DFT results

Formula, Symmetry, Method, Tc (isotropic Migdal–Eliashberg) [K]
SrCaRh₄, F4̄3m, isotropic Eliashberg theory in r2SCAN, 17.6
PdAl₂, Fm3̄m, isotropic Eliashberg theory in PBEsol, 0.2
ScMgRu₂, Fm3̄m, isotropic Eliashberg theory in PBEsol, 1.7
LiZr2TcIn2, P4/mmm, isotropic Eliashberg theory in PBEsol, 5.4
molybdenum dihydride, P6₃mc, isotropic Eliashberg theory in PBEsol, 0.9
YMgPb, I4/mmm, isotropic Eliashberg theory in PBEsol, 0.0
BaPd₂As₄, I4/mmm, isotropic Eliashberg theory in PBEsol, 1.5
ScAl₇, Fm3̄m, isotropic Eliashberg theory in PBEsol, 2.6
YScMg₂, Fm3̄m, isotropic Eliashberg theory in PBEsol, 0.0
Sc3ZrIn2N2, P3m1, isotropic Eliashberg theory in PBEsol, 0.0
B2 PdAl, -, isotropic Eliashberg theory in PBEsol, 0.5
CaPdH₂, P4/mmm, isotropic Eliashberg theory in r2SCAN, 0.6
MgTlBiH, P4/nmm, isotropic Eliashberg theory in PBEsol, 3.0
ScBeSi, P4/nmm, isotropic Eliashberg theory in PBEsol, 0.5
ReZn, P6̄m2, isotropic Eliashberg theory in PBEsol, 3.9
Ca₂Cu₂Ga, Immm, isotropic Eliashberg theory in PBEsol, 0.0
B2 ScRu, Pm-3m, isotropic Eliashberg theory in PBEsol, 0.4
RaSr₂Ca, Fm3̄m, isotropic Eliashberg theory in PBEsol, 0.0